Relaxed structures from a DFT study of these cases:
- interstitial C in RuO2 (P42/mnm)
- a neutral O vacancy in RuO2 (P42/mnm)
- C trapped at a vacancy of O in RuO2 (P42/mnm)
- a neutral Ru vacancy in RuO2 (P42/mnm)
- C trapped at a vacancy of Ru in RuO2 (P42/mnm)
- C migration by the interstitial mechanism in RuO2 (P42/mnm)

They can include metastable forms, forms that only their symmetry keeps from distorting, and reference structures, such as a clean host or a free molecule. Many lattices were held, and may come from another functional. Learned potentials proposed many of the starting structures, and made any amorphous part.

A supercell (1 C, 96 O and 48 Ru atoms), relaxed in r2SCAN:
145
Lattice="8.9758 8.9758 0 -8.9758 8.9758 0 0 8.9758 9.3422" pbc="T T T"
O -1.301 3.126 0.021
O -3.111 5.856 0.007
O 5.789 5.851 0.021
O -1.373 7.612 0.006
O -3.115 10.341 0.006
O -1.377 12.096 0.007
O 3.109 12.105 0.005
Ru -0.012 13.474 0.008
Ru 4.5 13.455 0.007
O 1.379 14.823 0.004
Ru 2.193 6.914 1.499
O 5.362 8.114 1.548
O 0.842 8.191 1.542
O -5.331 9.76 1.542
O 8.102 9.838 1.547
Ru -6.682 11.037 1.499
Ru 6.736 11.211 1.547
Ru -2.249 15.717 1.546
O 1.223 3.829 1.627
O 3.264 5.146 1.626
O -0.88 5.368 1.572
Ru -2.25 6.735 1.563
O -3.607 8.098 1.564
O -0.881 9.854 1.564
O 3.619 9.867 1.559
Ru -2.238 11.218 1.563
Ru 2.236 11.225 1.555
O -3.608 12.584 1.572
O 0.869 12.597 1.559
O 5.363 12.586 1.56
O -0.876 14.342 1.56
O 3.618 14.331 1.558
Ru 2.252 15.704 1.555
O 0.868 17.061 1.559
C 2.243 4.487 2.335
O 1.586 5.509 3.044
O -6.074 12.442 3.044
O -1.382 7.605 3.124
O 3.125 7.611 3.099
Ru -4.478 8.981 3.125
Ru -0.01 8.972 3.125
Ru 4.492 8.981 3.109
O -3.106 10.348 3.124
O 1.365 10.344 3.112
O 5.853 10.34 3.108
O -1.352 12.089 3.114
O 3.11 12.088 3.113
O 7.516 12.062 3.13
Ru 0.006 13.472 3.117
Ru 4.481 13.457 3.116
O 1.377 14.84 3.113
O 5.839 14.84 3.113
O -3.029 14.866 3.13
O -1.366 16.588 3.108
O 3.123 16.584 3.112
Ru -0.004 17.947 3.109
O 1.363 19.316 3.1
Ru -0.182 4.437 3.172
Ru -4.306 13.514 3.171
O 0.881 8.034 4.651
O -3.622 8.13 4.685
O -0.866 9.822 4.684
O 3.612 9.842 4.664
O -5.369 9.917 4.651
Ru -2.201 11.206 4.678
Ru 2.235 11.206 4.664
O -3.541 12.593 4.691
O 0.887 12.6 4.668
O 5.342 12.584 4.676
O -0.855 14.344 4.676
O 3.6 14.329 4.668
O 8.028 14.335 4.691
O -5.245 14.373 4.706
Ru -6.659 15.685 4.694
Ru -2.217 15.73 4.689
Ru 2.253 15.722 4.665
Ru 6.689 15.723 4.678
O -3.607 17.08 4.666
O 0.875 17.086 4.664
O -0.881 18.824 4.666
Ru -2.272 20.174 4.689
Ru 2.171 20.218 4.694
O 0.757 21.53 4.706
O -1.393 7.583 6.237
Ru 0.002 8.922 6.223
O 1.356 10.314 6.207
O -3.095 10.369 6.237
O -5.881 12.127 6.226
O -1.319 12.082 6.232
O 3.111 12.067 6.221
Ru 0.025 13.474 6.227
Ru 4.462 13.454 6.227
O -7.582 14.8 6.226
O -3.085 14.826 6.239
O 5.806 14.845 6.232
O 1.377 14.861 6.221
O -5.868 16.582 6.226
O -1.349 16.59 6.246
O 3.131 16.614 6.207
Ru -4.49 17.94 6.219
Ru 0.002 17.964 6.22
Ru 4.485 18.006 6.223
O -3.14 19.314 6.246
O 1.38 19.323 6.226
O -1.404 21.079 6.239
Ru -4.45 13.448 6.253
Ru -0.038 22.456 6.253
O -0.853 9.827 7.777
Ru -2.191 11.224 7.792
Ru 2.227 11.182 7.761
O -3.582 12.577 7.807
O 0.908 12.613 7.788
O -5.337 14.331 7.793
O -0.874 14.327 7.788
O 3.579 14.315 7.788
Ru -6.722 15.684 7.787
Ru -2.233 15.705 7.795
Ru 2.261 15.746 7.761
Ru 6.678 15.704 7.791
O -8.114 17.027 7.781
O -3.605 17.058 7.768
O 0.883 17.113 7.775
O 5.34 17.101 7.777
O -5.371 18.791 7.774
O -0.883 18.847 7.769
O 3.625 18.877 7.782
Ru -2.256 20.2 7.795
Ru 2.234 20.22 7.787
O -3.615 21.577 7.788
O 0.849 21.574 7.793
O -0.906 23.327 7.807
Ru 0.022 13.537 9.32
O 1.334 14.952 9.308
O -5.851 16.563 9.338
O 7.578 16.573 9.329
O 3.116 16.654 9.323
Ru -4.464 17.926 9.325
Ru -0.024 17.978 9.325
Ru 4.504 17.994 9.337
O -7.604 19.248 9.323
O 1.363 19.341 9.338
O 5.885 19.331 9.33
O -5.823 20.952 9.308
Ru -4.511 22.367 9.32
Ru -0.016 26.885 9.336

A supercell (1 C, 96 O and 48 Ru atoms), relaxed in r2SCAN:
145
Lattice="8.9758 8.9758 0 -8.9758 8.9758 0 0 8.9758 9.3422" pbc="T T T"
O 3.079 3.157 0.021
O -3.111 5.861 0.002
O -1.361 7.61 0.009
Ru 4.563 9.056 0.037
O -3.112 10.33 0.007
O 1.377 10.353 0.01
O -1.363 12.099 0.008
Ru -4.426 13.511 0.016
O 1.452 5.644 0.053
O 2.917 7.766 0.408
O 0.732 3.451 1.558
Ru 2.375 4.646 1.556
O -0.902 5.332 1.558
O 3.973 5.688 1.558
Ru -2.239 6.734 1.559
C 2.31 7.848 1.557
O -3.619 8.088 1.558
O 1.033 8.06 1.557
O 5.439 8.15 1.558
O -5.327 9.797 1.558
O -0.86 9.844 1.558
O 8.109 9.843 1.557
O 3.712 9.998 1.558
Ru -6.721 11.072 1.559
Ru -2.231 11.204 1.558
Ru 6.729 11.215 1.558
Ru 2.241 11.258 1.558
O -3.591 12.586 1.558
O 0.869 12.601 1.558
O 5.349 12.59 1.558
O 3.626 14.348 1.558
O -0.84 14.355 1.558
Ru -2.207 15.718 1.558
Ru 2.247 15.707 1.558
O 0.865 17.065 1.558
O 2.918 7.766 2.706
Ru -0.088 4.444 3.146
O 1.454 5.644 3.062
O -1.362 7.61 3.108
Ru -4.481 8.956 3.134
Ru -0.004 8.991 3.143
Ru 4.563 9.056 3.078
O -3.111 10.33 3.108
O 1.377 10.352 3.106
O 5.903 10.358 3.15
O -5.896 12.131 3.095
O -1.363 12.099 3.108
O 3.104 12.126 3.122
O 7.54 12.092 3.14
Ru -4.425 13.51 3.1
Ru 0.012 13.473 3.12
Ru 4.491 13.475 3.122
O -3.026 14.818 3.132
O 1.389 14.835 3.127
O 5.865 14.837 3.115
O -1.361 16.584 3.126
O 3.106 16.578 3.133
Ru -0.005 17.94 3.123
O 1.387 19.264 3.136
Ru 2.207 6.694 4.587
O 3.628 9.851 4.638
O -5.318 14.388 4.638
O -3.64 17.061 4.633
O -0.877 5.374 4.671
Ru -2.244 6.74 4.67
O 0.85 8.07 4.655
O -0.875 9.856 4.662
Ru -2.243 11.22 4.654
Ru 2.252 11.223 4.668
O -3.619 12.585 4.656
O 0.877 12.595 4.675
O 5.344 12.592 4.693
O -0.838 14.361 4.685
O 3.628 14.355 4.686
Ru -2.224 15.71 4.685
Ru 2.247 15.709 4.708
O 0.86 17.062 4.689
O 5.346 17.061 4.692
O -0.865 18.832 4.685
O 3.615 18.828 4.682
Ru -2.253 20.193 4.708
Ru 2.229 20.189 4.689
O 0.817 21.512 4.683
O -1.376 7.621 6.221
Ru 0.004 8.975 6.22
O -3.127 10.33 6.21
O 1.394 10.325 6.215
O -5.872 12.115 6.22
O -1.378 12.105 6.2
O 3.103 12.114 6.238
Ru -4.488 13.48 6.212
Ru 0.005 13.466 6.236
Ru 4.486 13.481 6.247
O -7.561 14.815 6.168
O -3.109 14.835 6.227
O 5.867 14.835 6.232
O -5.903 16.589 6.169
O -1.376 16.597 6.238
Ru -4.506 17.934 6.207
Ru 0.003 17.953 6.238
O -3.128 19.306 6.248
O 1.394 19.302 6.244
Ru 0.005 22.442 6.222
O 1.413 14.816 6.29
O 3.071 16.59 6.29
Ru 4.469 17.935 6.252
O -1.379 21.082 6.258
Ru -2.252 11.215 7.75
O -0.864 9.855 7.772
Ru 2.228 11.213 7.769
O 0.817 12.535 7.776
O -3.631 12.591 7.766
O -0.878 14.349 7.788
O -5.346 14.355 7.772
O 3.657 14.389 7.82
Ru -6.728 15.707 7.75
Ru -2.244 15.717 7.789
Ru 6.751 15.71 7.774
O 0.848 17.047 7.803
O -8.115 17.06 7.769
O -3.629 17.06 7.767
O 5.335 17.061 7.824
O -5.361 18.827 7.776
O -0.876 18.832 7.796
O 3.628 18.828 7.82
Ru -2.244 20.197 7.804
Ru 2.252 20.2 7.79
O -3.619 21.562 7.802
O 0.877 21.571 7.783
O -0.838 23.337 7.774
Ru 2.205 15.671 7.871
O -1.436 12.091 9.318
Ru -0.09 13.42 9.312
Ru -4.484 13.474 9.337
O -5.869 16.577 9.325
O 7.614 16.584 9.332
Ru -4.481 17.932 9.325
Ru 8.972 17.939 9.335
Ru -0.005 17.967 9.315
O -7.589 19.263 9.323
O 5.903 19.333 9.308
O 3.104 21.103 9.337
Ru 0.012 22.449 9.338
O -3.026 23.794 9.326
O 1.39 23.81 9.332

A supercell (1 C, 96 O and 48 Ru atoms), relaxed in r2SCAN:
145
Lattice="8.9758 8.9758 0 -8.9758 8.9758 0 0 8.9758 9.3422" pbc="T T T"
Ru -4.466 4.492 0.008
O -3.117 5.875 0
Ru -4.542 8.962 0.008
Ru 0.006 8.99 0
Ru 4.496 8.983 0.006
O -3.161 10.329 0.029
O 1.379 10.355 0.008
O -1.392 12.074 0.012
O 3.132 12.099 0.011
Ru -0.019 13.44 0.005
O 1.353 14.807 0.009
O 0.961 3.755 1.453
O -0.876 5.413 1.498
Ru 2.276 6.769 1.524
O -3.64 8.098 1.547
O 8.041 9.769 1.538
Ru 6.723 11.169 1.529
Ru -6.712 11.3 1.506
Ru -2.252 15.694 1.544
O 3.621 5.372 1.554
Ru -2.259 6.769 1.552
O 0.89 8.127 1.552
O 5.365 8.104 1.56
O -5.424 9.847 1.573
O 3.617 9.848 1.563
O -0.873 9.853 1.561
Ru -2.262 11.206 1.568
Ru 2.254 11.228 1.562
O -3.613 12.6 1.56
O 0.866 12.582 1.561
O 5.406 12.598 1.573
O -0.886 14.318 1.554
O 3.617 14.333 1.561
Ru 2.229 15.691 1.557
O 0.869 17.087 1.578
Ru 0.064 4.68 3.023
O 1.433 5.957 3.079
O -1.365 7.621 3.111
O 3.128 7.609 3.116
Ru -4.493 8.958 3.106
Ru 0.011 8.986 3.114
Ru 4.482 8.974 3.121
O -3.127 10.34 3.118
O 5.842 10.336 3.119
O 1.375 10.357 3.115
O -5.839 12.095 3.131
O -1.377 12.083 3.114
O 3.132 12.096 3.114
Ru -4.482 13.473 3.115
Ru -0.01 13.455 3.11
Ru 4.501 13.471 3.113
O -3.125 14.838 3.114
O 1.357 14.831 3.117
O 5.864 14.85 3.109
O -1.393 16.503 3.114
O 3.111 16.57 3.107
Ru -0.112 17.857 3.118
O 0.955 19.701 3.139
O 7.857 11.875 3.25
C 0.188 20.738 3.544
O -0.876 5.37 4.644
Ru -2.237 6.746 4.667
O -3.606 8.093 4.667
O 0.882 8.109 4.67
O -5.295 9.807 4.681
O -0.869 9.848 4.669
O 3.594 9.834 4.674
Ru -6.569 11.162 4.731
Ru -2.246 11.214 4.672
Ru 2.249 11.23 4.667
O -3.605 12.599 4.668
O 0.876 12.595 4.662
O 5.368 12.594 4.668
O -5.363 14.334 4.675
O -0.887 14.33 4.664
O 3.618 14.34 4.664
Ru -6.729 15.707 4.681
Ru -2.26 15.7 4.685
Ru 2.24 15.708 4.664
O -3.631 17.07 4.683
O 0.867 17.093 4.657
O -0.968 18.741 4.709
O 0.699 21.284 4.681
Ru -2.338 20.125 4.761
O -1.36 7.608 6.224
Ru 0.01 8.979 6.227
O -3.111 10.346 6.229
O 1.365 10.363 6.22
O -5.797 12.069 6.25
O -1.362 12.086 6.219
O 3.131 12.095 6.218
Ru -4.469 13.473 6.234
Ru -0.006 13.47 6.207
Ru 4.497 13.477 6.227
O -7.639 14.784 6.212
O -3.127 14.847 6.242
O 1.363 14.843 6.215
O 5.867 14.845 6.223
O -5.879 16.544 6.24
O -1.369 16.584 6.235
O 3.123 16.579 6.217
Ru -4.539 17.918 6.24
Ru 4.508 17.932 6.243
Ru 0.004 17.955 6.242
O -3.205 19.299 6.278
O 1.42 19.287 6.251
O -1.443 21.046 6.271
Ru -0.09 22.427 6.259
O -0.874 9.841 7.781
Ru -2.232 11.22 7.779
Ru 2.245 11.231 7.768
O -3.582 12.606 7.793
O 0.885 12.617 7.76
O -5.369 14.317 7.793
O -0.897 14.35 7.753
O 3.611 14.345 7.78
Ru -6.758 15.662 7.785
Ru -2.252 15.73 7.789
Ru 2.247 15.717 7.766
Ru 6.74 15.716 7.78
O -8.092 17.069 7.78
O -3.647 17.075 7.799
O 0.883 17.085 7.79
O 5.387 17.085 7.799
O -5.411 18.798 7.79
O -0.885 18.828 7.792
O 3.626 18.826 7.792
Ru -2.288 20.166 7.822
Ru 2.257 20.2 7.802
O 0.845 21.545 7.786
O -3.617 21.57 7.789
O -0.884 23.309 7.791
O 1.35 10.387 9.333
O -1.341 12.078 9.336
Ru -0.004 13.495 9.285
Ru 4.496 13.476 9.339
O 5.855 14.839 9.329
O 1.364 14.875 9.312
O -5.894 16.556 9.339
O -1.38 16.612 9.337
O 3.139 16.596 9.317
Ru -8.962 17.951 9.336
O 5.845 19.347 9.34
O -5.814 21.055 9.316
O -1.349 25.543 9.34

A supercell (1 C, 96 O and 48 Ru atoms), relaxed in r2SCAN:
145
Lattice="8.9758 8.9758 0 -8.9758 8.9758 0 0 8.9758 9.3422" pbc="T T T"
Ru -4.476 4.498 0.005
O -3.111 5.87 0.007
O -5.869 7.596 0.014
O -1.361 7.611 0.006
Ru -4.504 8.965 0.009
Ru 0.008 8.981 0.003
O -3.135 10.345 0.015
O 1.371 10.359 0.007
O -1.368 12.079 0.012
O 3.138 12.09 0.012
Ru -0.007 13.455 0.013
O 1.355 14.834 0.016
O 1.006 3.733 1.444
O 3.627 5.367 1.55
Ru 2.265 6.744 1.526
O 5.353 8.092 1.549
O 7.998 9.753 1.528
Ru 6.648 11.141 1.483
Ru -6.655 11.28 1.5
Ru -2.254 15.693 1.54
O -0.868 5.363 1.553
Ru -2.244 6.747 1.561
O -3.616 8.101 1.56
O 0.89 8.111 1.557
O -5.385 9.839 1.567
O -0.871 9.845 1.563
O 3.599 9.827 1.554
Ru -2.249 11.211 1.563
Ru 2.253 11.223 1.562
O -3.599 12.606 1.56
O 0.879 12.59 1.564
O 5.375 12.59 1.564
O -0.887 14.319 1.558
O 3.612 14.337 1.564
Ru 2.233 15.706 1.565
O 0.864 17.097 1.577
Ru 0.103 4.645 3.116
O 1.463 5.923 3.115
O -1.358 7.609 3.115
O 3.124 7.592 3.114
Ru -4.497 8.966 3.115
Ru 0.013 8.98 3.115
Ru 4.471 8.956 3.114
O -3.131 10.345 3.114
O 5.807 10.323 3.115
O 1.374 10.354 3.114
O 7.743 11.836 3.116
O -5.826 12.108 3.115
O -1.369 12.08 3.114
O 3.133 12.089 3.115
Ru -4.474 13.476 3.115
Ru -0.007 13.454 3.115
Ru 4.494 13.472 3.115
O -3.121 14.84 3.115
O 1.352 14.836 3.114
O 5.862 14.844 3.115
O -1.396 16.485 3.115
O 3.113 16.573 3.115
Ru -0.135 17.844 3.115
O 0.852 19.731 3.117
C 0.054 20.734 3.117
O -0.868 5.363 4.677
Ru -2.244 6.747 4.669
O -3.616 8.1 4.669
O 0.89 8.111 4.671
O -0.871 9.844 4.666
O 3.598 9.827 4.674
Ru -2.249 11.21 4.665
Ru 2.253 11.223 4.668
Ru -6.654 11.279 4.73
O -3.599 12.606 4.669
O 0.879 12.589 4.665
O 5.375 12.591 4.665
O -5.349 14.344 4.68
O -0.887 14.319 4.671
O 3.611 14.338 4.666
Ru -6.711 15.721 4.703
Ru -2.254 15.694 4.69
Ru 2.232 15.705 4.664
O -3.623 17.069 4.68
O 0.863 17.096 4.653
O -0.979 18.728 4.701
O 3.592 18.814 4.662
Ru -2.329 20.118 4.746
O -7.969 12.71 4.787
O -1.361 7.61 6.224
Ru 0.008 8.981 6.227
O -3.134 10.344 6.214
O 1.371 10.359 6.222
O -1.369 12.078 6.216
O 3.137 12.09 6.217
Ru -4.466 13.479 6.237
Ru -0.007 13.455 6.216
Ru 4.5 13.474 6.224
O -3.123 14.848 6.247
O 1.354 14.833 6.213
O 5.865 14.845 6.223
O -5.86 16.571 6.25
O -1.356 16.573 6.239
O 3.106 16.572 6.216
Ru -4.512 17.93 6.24
Ru 4.473 17.939 6.219
Ru 0.006 17.962 6.237
O 1.369 19.353 6.235
O -1.366 21.039 6.242
O -5.786 12.069 6.264
O -7.629 14.857 6.256
O -3.178 19.319 6.277
Ru -0.012 22.445 6.268
O -0.88 9.844 7.777
Ru -2.254 11.209 7.762
Ru 2.256 11.225 7.768
O -3.591 12.605 7.792
O 0.883 12.6 7.769
O -5.368 14.335 7.794
O -0.897 14.329 7.769
O 3.607 14.335 7.777
Ru -6.743 15.701 7.806
Ru -2.24 15.72 7.795
Ru 2.232 15.7 7.766
Ru 6.736 15.72 7.778
O -8.087 17.091 7.788
O -3.619 17.078 7.798
O 0.889 17.091 7.784
O 5.357 17.077 7.773
O -5.385 18.803 7.793
O -0.88 18.821 7.795
O 3.591 18.803 7.778
Ru -2.254 20.186 7.809
Ru 2.257 20.2 7.803
O -3.592 21.581 7.779
O 0.884 21.576 7.803
O -0.896 23.305 7.803
Ru 0.007 8.986 9.335
O 1.368 10.377 9.337
O -1.367 12.062 9.33
Ru -0.013 13.468 9.305
Ru 4.509 13.478 9.334
O 5.852 14.847 9.325
O 1.346 14.856 9.315
O 3.116 16.57 9.321
Ru 4.464 17.929 9.332
O 5.798 19.318 9.294
O -5.788 21.045 9.307
O -1.355 25.548 9.333

A supercell (1 C, 96 O and 48 Ru atoms), relaxed in r2SCAN:
145
Lattice="8.9758 8.9758 0 -8.9758 8.9758 0 0 8.9758 9.3422" pbc="T T T"
Ru -0.013 4.423 0.025
O -3.116 5.827 0.004
O 5.808 5.833 0.004
Ru -4.471 8.963 0
Ru 8.95 8.953 0
O -7.617 10.312 0.001
O -3.125 10.351 0.002
O 5.937 10.42 0.004
O -1.377 12.106 0.005
O 3.095 12.085 0.006
Ru 4.47 13.449 0.002
Ru 0.007 13.468 0
O -1.386 16.549 0.005
O 1.596 5.72 0.139
C 2.358 6.018 1.174
O 3.335 5.239 1.488
Ru 2.534 7.88 1.535
O 5.397 8.134 1.549
O 0.856 3.56 1.581
O -0.858 5.345 1.566
Ru -2.253 6.697 1.562
O -3.604 8.087 1.553
O 0.711 8.146 1.579
O -5.351 9.829 1.551
O 8.105 9.846 1.561
O -0.922 9.863 1.556
O 3.614 9.857 1.557
Ru -6.741 11.167 1.562
Ru -2.264 11.249 1.556
Ru 2.202 11.229 1.555
Ru 6.777 11.263 1.567
O -3.664 12.583 1.555
O 0.867 12.6 1.558
O 5.363 12.593 1.558
O -0.874 14.33 1.559
O 3.605 14.327 1.556
Ru -2.265 15.67 1.553
Ru 2.248 15.713 1.551
O 0.856 17.06 1.554
Ru 0.022 4.486 3.14
O -1.411 7.583 3.131
Ru -4.469 8.972 3.106
O 1.336 10.335 3.112
O -3.123 10.366 3.113
O 5.919 10.394 3.118
O -5.885 12.058 3.123
O -1.377 12.12 3.103
O 3.096 12.078 3.109
Ru -4.528 13.437 3.144
Ru 4.47 13.441 3.108
Ru 0.015 13.473 3.118
O -3.163 14.818 3.105
O 1.383 14.839 3.111
O 5.844 14.811 3.114
O -1.388 16.549 3.106
O 3.128 16.587 3.102
Ru -0.022 17.921 3.115
O 1.368 19.275 3.119
Ru -0.088 8.986 3.152
Ru 4.61 9.044 3.17
O 7.631 12.11 3.153
O 1.317 5.774 3.298
O 3.207 7.663 3.284
Ru 2.217 6.706 4.672
O -3.602 8.1 4.665
O 0.842 8.098 4.673
O -5.348 9.847 4.661
O -0.916 9.873 4.691
O 3.663 9.886 4.696
Ru 2.234 11.194 4.67
Ru -2.249 11.261 4.659
O -3.637 12.601 4.658
O 0.882 12.581 4.669
O 5.356 12.572 4.663
O -5.378 14.313 4.695
O -0.859 14.336 4.675
O 3.609 14.325 4.656
O 8.075 14.304 4.695
Ru -2.252 15.671 4.67
Ru 2.259 15.719 4.653
Ru 6.71 15.677 4.678
O -3.551 17.096 4.698
O 0.857 17.056 4.666
O -0.873 18.806 4.679
Ru -2.22 20.209 4.69
Ru 2.229 20.153 4.678
O 0.851 21.512 4.701
O -1.374 7.572 6.223
Ru -0.028 8.961 6.23
O 1.357 10.315 6.218
O -3.103 10.386 6.211
O -5.883 12.085 6.225
O -1.358 12.131 6.211
O 3.101 12.073 6.227
Ru 4.472 13.437 6.206
Ru -4.514 13.452 6.238
Ru 0.039 13.476 6.234
O -7.615 14.835 6.237
O -3.125 14.803 6.23
O 1.405 14.839 6.218
O 5.832 14.816 6.23
O -1.369 16.541 6.234
O -5.862 16.573 6.224
O 3.134 16.601 6.203
Ru -4.467 17.945 6.239
Ru -0.017 17.917 6.231
Ru 4.528 17.978 6.208
O -3.107 19.325 6.239
O 1.371 19.274 6.242
Ru 0.005 22.428 6.24
O -1.366 21.066 6.252
O 3.622 14.318 7.748
Ru 2.305 15.737 7.733
O 5.447 17.129 7.748
O 3.694 18.904 7.748
O -0.877 9.847 7.78
Ru 2.232 11.178 7.777
Ru -2.213 11.262 7.764
O -3.624 12.591 7.784
O 0.879 12.569 7.795
O -5.375 14.33 7.795
O -0.823 14.339 7.813
Ru -6.735 15.715 7.787
Ru -2.245 15.67 7.784
Ru 6.716 15.677 7.786
O 0.865 17.042 7.792
O -8.123 17.067 7.786
O -3.61 17.053 7.787
O -5.358 18.799 7.786
O -0.901 18.82 7.774
Ru -2.244 20.198 7.796
Ru 2.237 20.174 7.785
O -3.613 21.548 7.77
O 0.873 21.55 7.792
O -0.883 23.3 7.79
O 3.228 16.752 9.112
O -1.367 12.116 9.326
O -5.856 16.58 9.338
O -1.405 16.557 9.339
Ru -0.071 17.947 9.315
Ru 4.642 18.059 9.276
O 1.344 19.305 9.341
O -5.864 21.003 9.33
Ru -4.507 22.365 9.287
O 1.371 23.813 9.34

A supercell (1 C, 96 O and 48 Ru atoms), relaxed in r2SCAN:
145
Lattice="8.9758 8.9758 0 -8.9758 8.9758 0 0 8.9758 9.3422" pbc="T T T"
Ru 4.474 4.477 0
O 5.828 5.864 0.001
O -5.852 7.598 0.011
O 7.579 7.609 0.006
Ru -4.461 8.954 -0.001
Ru -0.014 8.974 -0.001
Ru 4.498 9.011 0.01
O -3.111 10.339 0.017
O 5.866 10.369 0.012
O -1.375 12.102 0.024
Ru -0.006 13.475 0.011
O 1.376 14.829 0.018
O 0.918 3.334 1.196
O -0.996 5.357 1.367
Ru -2.297 6.747 1.548
Ru 2.307 6.832 1.548
Ru -6.658 11.072 1.494
Ru 2.234 11.218 1.549
Ru 6.742 11.228 1.53
O 3.613 5.376 1.558
O -3.605 8.105 1.566
O 0.88 8.139 1.555
O 5.375 8.127 1.558
O -5.293 9.802 1.572
O -0.879 9.846 1.567
O 3.631 9.88 1.563
O 8.114 9.855 1.55
Ru -2.245 11.226 1.571
O -3.63 12.59 1.567
O 0.868 12.589 1.552
O 5.376 12.595 1.561
O -0.883 14.345 1.56
O 3.618 14.326 1.566
Ru -2.263 15.699 1.558
Ru 2.25 15.702 1.569
O 0.853 17.049 1.558
Ru 0.614 4.865 2.213
O -1.368 7.589 3.114
O 3.169 7.67 3.132
Ru -4.462 8.96 3.133
Ru -0.009 8.978 3.123
Ru 4.532 9.023 3.114
O -3.108 10.342 3.122
O 1.368 10.341 3.109
O 5.898 10.378 3.122
O -5.917 12.095 3.083
O -1.375 12.103 3.116
O 3.116 12.085 3.106
Ru 4.485 13.449 3.119
Ru -4.513 13.465 3.112
Ru 0.002 13.467 3.102
O -3.135 14.824 3.116
O 1.376 14.829 3.116
O 5.844 14.84 3.119
O -1.389 16.568 3.116
O 3.13 16.576 3.12
Ru -0.018 17.926 3.109
O 1.406 19.245 3.079
O 1.42 6.094 3.239
O 7.768 12.103 3.275
C -0.107 3.725 3.53
O 0.879 12.583 4.65
Ru 2.274 20.114 4.64
O 0.608 21.42 4.605
O 0.883 8.141 4.699
O -5.339 9.844 4.677
O -0.877 9.86 4.672
O 3.642 9.866 4.674
Ru -2.251 11.23 4.666
Ru 2.247 11.208 4.659
O -3.645 12.581 4.66
O 5.376 12.587 4.68
O -0.875 14.336 4.655
O 3.608 14.324 4.669
O -5.361 14.36 4.675
Ru -2.259 15.693 4.667
Ru 2.246 15.707 4.669
Ru 6.725 15.706 4.677
O -3.597 17.093 4.67
O 0.86 17.062 4.668
O 5.369 17.072 4.71
O -0.885 18.804 4.681
Ru -6.665 15.79 4.754
Ru -2.256 20.165 4.753
O 8.009 14.421 4.889
O -1.411 7.647 6.246
Ru -0.014 8.979 6.235
O 1.385 10.321 6.214
O -3.123 10.351 6.218
O -5.906 12.096 6.192
O -1.379 12.098 6.208
O 3.134 12.076 6.215
Ru -4.517 13.451 6.224
Ru 0.005 13.456 6.181
Ru 4.482 13.462 6.231
O -7.593 14.848 6.243
O -3.139 14.825 6.22
O 1.374 14.834 6.219
O 5.804 14.867 6.249
O -1.382 16.571 6.22
O 3.116 16.587 6.228
Ru -0.009 17.937 6.231
Ru -4.463 17.959 6.231
Ru 4.484 17.963 6.241
O 1.375 19.294 6.214
O -5.825 16.609 6.295
O -3.125 19.32 6.267
O -1.406 21.077 6.29
Ru -0.069 22.499 6.264
O 0.894 12.546 7.709
O -0.893 14.345 7.725
O -0.876 9.856 7.789
Ru -2.254 11.22 7.762
Ru 2.277 11.172 7.755
O -3.637 12.578 7.773
O -5.379 14.32 7.787
O 3.594 14.324 7.787
Ru -6.728 15.704 7.813
Ru -2.262 15.707 7.774
Ru 2.252 15.719 7.772
Ru 6.7 15.724 7.792
O -8.13 17.043 7.777
O -3.601 17.078 7.779
O 0.867 17.071 7.789
O 5.356 17.109 7.797
O -5.327 18.808 7.781
O -0.878 18.826 7.788
O 3.614 18.853 7.782
Ru -2.246 20.199 7.824
Ru 2.218 20.2 7.771
O -3.609 21.576 7.794
O 0.846 21.578 7.78
O -0.881 23.346 7.811
Ru -0.017 13.416 9.186
O -1.402 12.076 9.28
O -3.161 14.845 9.32
O 1.385 14.854 9.31
O -1.4 16.598 9.332
O 3.144 16.617 9.318
O -7.533 19.188 9.279
O 1.361 19.321 9.335
O -5.792 20.993 9.304
O 3.099 21.07 9.334
Ru 4.478 22.427 9.341
Ru -0.011 26.903 9.338
